First-principles data

According to M06, ordered Si$_{0.125}$Ge$_{0.875}$ [P$\bar{4}$m2, No. 115] (-1.5% [001] uniaxial strain) has a computed VBM–CBM gap of 0.98 eV.
According to PBEsol, Fe2Al3 [P-3m1] (on the lattice of Fe2Ga3) has a magnetic moment of 0.66 μB per atom.
At the PBEsol level, SrTiV2O8 [P-3m1] (remark: doubtful) shows a harmonic average of the effective mass of holes over crystal directions of 2.069 m0.
According to PBEsol, FeCo2PtN [P4/mmm] (at 9 GPa) has a volume per atom of 10.3 Å3/atom.
According to AM05, V$_{6}$WFe [Amm2, No. 38] (-0.5% isotropic strain within the (001) plane) has an electronic DOS in a window of about ±0.2 eV centered on the Fermi energy of 1.097 states/eV per atom.
At the vdW-DF2 level, YAu4Ag2 [I4/mmm] (-1% biaxial strain in the (001) plane) shows an electronic DOS in a window of about ±0.2 eV centered on the Fermi energy of 0.487 states/eV per atom.
At the PET-OMat-S (machine-learned potential) level, CrPt$_{4}$NiP [P4/mmm, No. 123] shows an elastic modulus C$_{44}$ of 57.04 GPa, a ν$_{VRH}$ of 0.337, a polycrystalline longitudinal sound velocity of 4.322 km/s, an isotropic aggregate V$_{S}$ of 2.143 km/s and a Θ$_{D}$ (elastic) of 293.1 K.
At the HLE16 level, LiCuZnHfS$_{4}$ [P222, No. 16] (-1% [010] uniaxial strain) shows a CBM effective mass of 0.75 m0.
At the PBE0 level, Ga$_{3}$Al$_{3}$P$_{4}$N$_{2}$ [P3m1, No. 156] shows a computed minimum direct band gap of 1.385 eV.
According to HSE06, CaFeC [P4/nmm, No. 129] (remark: doubtful: it includes the strain energy of another functional's geometry) has a formation enthalpy of 0.41 eV atom⁻¹.
According to r²SCAN+rVV10, Hf$_{6}$NiPt [Pm$\bar{3}$, No. 200] (cell parameters taken from Nb$_{6}$NiPt) has an electronic DOS in a window of about ±0.2 eV centered on the Fermi energy of 0.901 states/eV per atom.
At the PET-OMat-S (machine-learned potential) level, ordered Sr$_{0.25}$Ca$_{0.75}$Ag [P3m1, No. 156] shows an arithmetic mean of the Voigt and Reuss shear moduli of 9.29 GPa, an isotropic Young's modulus in the Voigt–Reuss–Hill (VRH) scheme of 24.45 GPa, an elastic modulus C$_{11}$ of 52.84 GPa, an elastic modulus C$_{12}$ of 33.64 GPa, an elastic modulus C$_{13}$ of 15.16 GPa and an elastic modulus C$_{33}$ of 16.54 GPa.